Calculated properties

Q: What does DFT-PBEsol give for TaCo₄Cu [F4̄3m]?
A: The softest optical mode frequency at q = 0 (negative if unstable) is 113.6 cm-1.

Q: What does CHGNet 0.3.0 (machine-learned potential) give for L10 NiFe [P4/mmm] (+2.25% strain along the [110] axis, no transverse cell relaxation)?
A: The softest optical mode frequency at q = 0 (negative if unstable) is 126.0 cm-1.

Task: estimate the SevenNet-0 (machine-learned potential) result for Hg₂Mg₃S₄Se [R3m].
Answer: softest optical mode frequency at q = 0 (negative if unstable) 19.91 cm-1

Task: estimate the PET-OMat-S (machine-learned potential) result for V₄FeTe₄ [I4/m].
Answer: softest optical mode frequency at q = 0 (negative if unstable) 64.98 cm-1

Task: estimate the MACE-MPA-0 (machine-learned potential) result for Rh₄PtSi₂ [R3̄m].
Answer: softest optical mode frequency at q = 0 (negative if unstable) 115.5 cm-1

Q: What does PET-OMAD-S (machine-learned potential) give for B₆Bi [R3̄m]?
A: The softest optical mode frequency at q = 0 (negative if unstable) is 115.9 cm-1.

Task: estimate the PET-OMat-S (machine-learned potential) result for Ti₂Ru₈Zn₃InGa₂ [I4/mmm].
Answer: softest optical mode frequency at q = 0 (negative if unstable) 44.39 cm-1

Task: estimate the DFT (LDA) result for InAlPAs [Pmm2].
Answer: softest optical mode frequency at q = 0 (negative if unstable) 78.57 cm-1